Simulation summary

PBE predicts that Fe4MnNb (P-6m2) has an a of 4.755 angstrom, a cell length c of 7.786 angstrom, a volumetric mass density of 8.086 g cm⁻³, an average nearest-neighbor distance ⟨d_NN⟩ of 2.490 angstrom, a shortest center-to-vertex distance in the Mn coordination polyhedron of 2.784 angstrom and a maximum distance from Mn to its first-shell neighbors of 2.901 angstrom.
PBEsol gives ScAs (P63/mmc) (starting model isostructural with NiAs) a volumetric mass density of 4.866 g cm⁻³, an average nearest-neighbor distance ⟨d_NN⟩ of 2.737 angstrom, an a of 3.800 angstrom, a cell length c of 6.542 angstrom and a shortest interatomic distance involving Sc of 2.737 angstrom.